DFT results

1. CaPd2Au4 [I4/mmm, tetragonal], zinc atom occupying a gold lattice site (ZnAu), 1 out of 16: GGA-PBEsol energy of substitution -0.38 eV
2. MnFe8Pt3 [P2/m, monoclinic], gold atom occupying a platinum lattice site (AuPt) (next to 11 Fe and 1 Mn), 1 out of 6: GGA-PBEsol (remark: not the ground state) energy of substitution 0.72 eV
3. Mg3Y3PtPd2 [P31m, trigonal], tin atom occupying a magnesium lattice site (SnMg), 1 out of 9: GGA-PBEsol energy of substitution -0.89 eV
4. Ca3Pt2Rh2Ge4 [C2/m, monoclinic], tin atom occupying a germanium lattice site (SnGe) (3-fold site), 1 out of 12: r²SCAN energy of substitution 0.48 eV
5. Y3ScO6 [R-3, rhombohedral], aluminum atom occupying a scandium lattice site (AlSc) (site 1 of 2), 1 out of 4: r²SCAN energy of substitution 1.54 eV
6. Sr3MgP [Pm-3m], Sb substituting for P, 1 in 8: HSE energy of substitution 1.00 eV
7. tellurium disulfide (TeS2) [C2, monoclinic], selenium atom occupying a sulfur lattice site (SeS), 1 out of 16: rev-vdW-DF2 energy of substitution 0.09 eV
8. Ti3AlC [Pm-3m], Ga substituting for Al, 1 in 8: PET-OMAD-S (machine-learned potential) energy of substitution -0.21 eV
9. Nb2CN [P63/mmc], P substituting for C, 1 in 8: GGA-PBEsol energy of substitution 0.21 eV
10. PdAu2Cu4Sn5 [P3m1, trigonal], nickel atom occupying a copper lattice site (NiCu) (site 1 of 4), 1 out of 12: PET-OMat-S (machine-learned potential) energy of substitution -0.44 eV
11. Cu2C3S3 [P-1, triclinic], antimony atom occupying a carbon lattice site (SbC) (site 1 of 3), 1 out of 12: HSE (remark: doubtful: it includes the strain energy of another functional's geometry) energy of substitution 2.97 eV
12. SrCuTaS4 [P2_1/m, monoclinic], palladium atom occupying a copper lattice site (PdCu), 1 out of 4: r²SCAN+D3(BJ)-ATM (remark: doubtful: it relaxed to a cell whose proportions differ from the given one's by over 8%) energy of substitution 0.78 eV